We ran HSE06-D3(BJ)//r2SCAN+rVV10 on the reaction O-H* + GaEt3 → O-GaEt2* + C2H6 (first ligand exchange) on monoclinic HfO2(-111) with hydroxyl coverages of 2.3 OH/nm² (terminal) and 2.3 OH/nm² (bridging) (cell cross-section 1.31 nm² parallel to the surface) (remark: not checked against measurements) and found that its E_ads of the unreacted molecule (negative = bound) is -1.71 eV and its energy of reaction from isolated reactants to isolated products, at the best site identified is -2.55 eV.

When the band of the symmetric N-C stretch of CH3 bonded to N (mixed with the rock of CH3 bonded to N; 2 modes per cell) at the reacting site after the step Si-H* + HfCp(NMe2)3 → Si-Hf(C5H5)(NMe2)2* + HNMe2 on Si(100)-(2×1), with one H on each dimer atom (1.2 nm² cell) is calculated with r2SCAN+rVV10 (remark: the product may have lower forms), the average length of the stretching bonds is 1.452 Å, the Cartesian spring constant between the bonded atoms along the internuclear axis is 19.6 eV/Å² and the proportion of the band due to the named motion is 55 %.

When Re at the Σ11 (332)[1-10] symmetric tilt grain boundary in bcc Mo (one solute atom per 0.93 nm²) is calculated with PBEsol (remark: only its sign in r2SCAN was checked against measurements), the solute-induced change in the work of separation per solute atom in the Rice-Wang model, solute staying where cleavage leaves it (negative = embrittling) is 0.69 eV.

When Cu replacing B in cubic boron arsenide is calculated with r2SCAN, the minimum Cu–As interatomic distance in charge state -1 is 2.19 Å and the off-center distance of the Cu dopant, charge state -1 is 0.07 Å.

When cyclo[C(CHCH)CHCHCHCH](ads) + O(ads) → cyclo[C(CHCH)CCHCHCH](ads) + OH(ads) on Rh(211) is calculated with harmonic transition-state theory on rev-vdW-DF2 (remark: this method missed its lab check on barriers), the log10 of the forward reaction rate per site in s⁻¹ at unit coverages and 200 °C is 4.5, the log10 of the forward reaction rate per site in s⁻¹ at unit coverages and 300 °C is 6.0, the log10 of the forward reaction rate per site in s⁻¹ at unit coverages and 400 °C is 7.1 and the log10(k_rev/s⁻¹) at 300 °C, per site at unit coverages is 3.4.

When an ordered monolayer of the thiol C10H5F17S (R-SH → RS* + ½ H2, R = 1H,1H,2H,2H-perfluorodecyl) on bare Ag(111) surface (Γ = 2.78 molecules nm⁻², 1/cell) is calculated with rev-vdW-DF2 (remark: this kind of calculation missed its lab check; without the metal adatoms that real thiolates bind), the monolayer thickness d between the uppermost atoms of the uncoated substrate and of the molecules, neglecting H is 11.3 Å.

We ran r2SCAN+rVV10 on wurtzite-structure Al0.75Sc0.25N with 6.25% cation-site occupancy by zirconium and 2.08% charge-compensating metal-site vacancies (no applied stress, one SQS realization with cell contents Al32Sc12Zr3N48, uniformly poled (one domain)) (remark: not checked against measurements) and found that its elastic constant C11 is 303 GPa, its elastic constant C12 is 154 GPa, its elastic constant C13 is 127 GPa, its elastic constant C33 is 220 GPa and its elastic constant C44 is 106 GPa.

When the gas-phase DEA channel Co(CO) + e⁻ → Co⁻ + CO is calculated with PBE0-D3(BJ)//ωB97X-D3(BJ) (remark: not checked against measurements), the thermochemical threshold at 0 K is 0.21 eV.

We ran harmonic transition-state theory on optB88-vdW//rev-vdW-DF2 on the reaction MoH2Cp2* + H* → MoH2(Cp)* + CpH* on Si-terminated hexagonal MoSi2(10-11) (remark: the same calculation in rev-vdW-DF2 missed its lab check on barriers; DFT didn't follow the whole path) and found that its log10 of the forward reaction rate per site in s⁻¹ at unit coverages and 200 °C is -1.2, its log10 of the forward reaction rate per site in s⁻¹ at unit coverages and 300 °C is 1.2, its log10 of the forward reaction rate per site in s⁻¹ at unit coverages and 400 °C is 3.0 and its log10(k_rev/s⁻¹) at 300 °C, per site at unit coverages is -12.0.

We ran transition-state theory on r2SCAN-D4//PBE0-D3(BJ) on the gas-phase reaction AsH2(OMe) → AsH3 + HCHO (remark: not checked against measurements) and found that its base-10 logarithm of the high-pressure limiting rate constant (in s⁻¹) at 200 °C is -17.8, its base-10 logarithm of the high-pressure limiting rate constant (in s⁻¹) at 300 °C is -12.3 and its base-10 logarithm of the high-pressure limiting rate constant (in s⁻¹) at 400 °C is -8.5.

We ran optB88-vdW//rev-vdW-DF2 on SiF4 on Si-terminated MnP-type RhSi(011), axes b < a < c (remark: the same calculation in rev-vdW-DF2 missed its lab check on binding energies) and found that its ΔG_ads (harmonic approximation, 200 °C, 10 Pa) is 0.75 eV, its ΔG_ads (harmonic approximation, 300 °C, 10 Pa) is 0.96 eV and its ΔG_ads (harmonic approximation, 400 °C, 10 Pa) is 1.17 eV.

We ran r2SCAN on Os replacing Cu at the peak of the γ-surface path for a 1/2[1-10] displacement on (110) in Cu (copper) [Fm-3m] and found that its Bader charge on Os at the site closest to the fault plane is -0.37 e, its nearest-neighbour distance of Os at the site closest to the fault plane is 2.399 Å, its osmium Bader net charge away from the fault (bulk-like site) is -0.42 e, its dNN(Os) far from the fault is 2.555 Å and its relaxation volume Ω_rel in the bulk-like region distant from the fault is 3.6 Å³.

We ran PBEsol ΔSCF on HSE06 geometries on a C atom (bonded to 1 F at 1.33 Å and 3 Si at 1.99 to 2.03 Å; bonded to the added F; 0.4 Å into the amorphous SiO2 from the interface at the Si face (0001) of 4H-SiC) at a C dangling bond (backed by three Si, a C adatom over a second-layer C) with added F (charge 0; 1.1 Å into the amorphous SiO2 from the interface at the Si face (0001) of 4H-SiC) in a stack of SiO2 on the polar faces of 4H-SiC (remark: atoms' shifts narrowly missed their lab check; one small model of the interface) and found that its C 1s CLS vs. the same atom with the defect absent is 2.01 eV, its initial-state component of the C 1s CLS vs. the same atom in the defect-free cell is 2.04 eV and its final-state term of ΔEB(C 1s) relative to the same atom in the defect-free model is -0.03 eV.

We ran PBEsol on pseudomorphic Pb on a WS2 monolayer (remark: the same calculation in r2SCAN+rVV10 missed its lab check on wetting; the program warned about an electronic state) and found that its cohesive energy per atom of the first monolayer on the substrate, including film–substrate bonding, vs. free atoms (positive = bound) is 2.78 eV.

We ran RPBE + Boltzmann transport on Pd2B [Pnnm] (remark: the same calculation in r2SCAN missed its lab check) and found that its ρph along the a axis at 295 K is 10.8 uOhm cm, its ρb(295 K), phonon-limited is 8.06 uOhm cm, its electron-phonon resistivity at 295 K along [001] is 23.6 uOhm cm and its directionally averaged electron-phonon resistivity at 295 K is 11.6 uOhm cm.

We ran HSE06 on a Si dangling bond (backed by two N and one O) near the interface of SiO2 on Si3N4 (within non-crystalline Si3N4, 0.7 Å from interface no. 2) (remark: one site in one model; this method missed its lab check) and found that its one third of the trace of the 29Si hyperfine tensor A, atom with the most spin, charge state 0 is -1103.6 MHz.

We ran ωB97X-D3(BJ) on the gas-phase oxidative addition NiCl2 + H2 → NiH2Cl2 (remark: a species has a lower, rearranged form; a species is a high-lying quintet, not what would really form) and found that its change in entropy from reactants to products at 298 K and 1 bar is -70.1 J/(mol K) and its ΣZPE(products) − ΣZPE(reactants) is -10.5 kJ mol⁻¹.

When ZrO2 in the polar orthorhombic Pca2_1 phase ((001)-oriented film under +1% epitaxial (biaxial) strain, coherent switching in which polar and spacer layers interchange) is calculated with r2SCAN+rVV10 (remark: this method missed its lab check; real films switch at far lower fields), the Ec,int from the path's maximum slope, forward direction is 10.4 MV/cm and the intrinsic Ec from the steepest slope of the path (backward) is 10.4 MV/cm.

We ran PBEsol on rescaled r2SCAN geometries on a free-standing [110] NW (diameter 0.61 nm) of NbAs (niobium arsenide) [I41md] (modeled as a periodic Nb4As4 cell of 8 atoms) (remark: this method missed its lab check on elements' work functions; partly reconstructed from the ideal cut) and found that its work function is 4.33 eV.

When BuNH2 adsorbed on 4H-SiC(0001), with one OH on each top Si atom (not dissociated, surface concentration 1.02E14 cm-2) is calculated with rev-vdW-DF2//r2SCAN+rVV10 (remark: not checked against measurements; an idealized termination), the adsorption energy E_ads (negative = exothermic) is -0.70 eV.

When anatase TiO2 with 1 Al for Ti and 1 Ta for Ti in 16 formula units (lowest arrangement found, stress-free, space group Pmm2, the ideal anatase cell's axes a ≤ b) is calculated with r2SCAN+rVV10 (remark: not checked against measurements; includes local shifts around the defects), the average polar displacement of Ti along a is 0.000 Å, the average Ti polar off-centering along b is 0.000 Å, the average polar displacement of Ti along c is 0.004 Å and the ionic polarization P_ion (nominal charges) is 0.6 μC/cm2.

We ran transition-state theory on RPBE//r2SCAN+rVV10 on the reaction Ga(CH3)3(g) + H* → Ga(CH3)2* + CH4(g) (exchange with a surface group; the molecule's C atom bonds to the surface group's H atom, and the rest of the molecule stays on the surface) at a surface P atom on In0.5Ga0.5P(001)-2×2:H (dimers with one H each, 1.28 nm² simulation cell) (remark: not checked against measurements; one random arrangement of the alloy) and found that its log10 of the reaction rate per free site in s⁻¹ from the gas at 1 Torr and 400 °C is -6.1, its log10 of the reaction rate per free site in s⁻¹ from the gas at 1 Torr and 550 °C is -4.9 and its log10 of the reaction rate per free site in s⁻¹ from the gas at 1 Torr and 700 °C is -4.0.

When Lu-doped wurtzite AlN with Lu on 33.3% of cation sites ((0001) thin film under -3% biaxial strain, one quasirandom Al32Lu16N48 supercell, monodomain state) is calculated with r2SCAN+rVV10, the frozen-ion piezoelectric stress coefficient e33 is -0.67 C/m2, the ionic contribution to the piezoelectric coefficient e33 is 1.98 C/m2 and the clamped-ion C33 is 407 GPa.

When Mo2NiB2 (molybdenum nickel boride) [Immm] (r2SCAN-relaxed structure, a < b < c) is calculated with r2SCAN + Boltzmann transport with a constant mean free path (remark: not checked against measurements), the orbital MR (B ⊥ I, Bλ = 100 T nm, three-axis average) is 2.7 %, the orbital MR (B ⊥ I, Bλ = 1000 T nm, three-axis average) is 65 %, the longitudinal Lorentz-force magnetoresistance Δρ/ρ0 (three-axis mean, B × mean free path = 100 T nm) is 1.3 % and the longitudinal Lorentz-force magnetoresistance Δρ/ρ0 (three-axis mean, B × mean free path = 1000 T nm) is 24 %.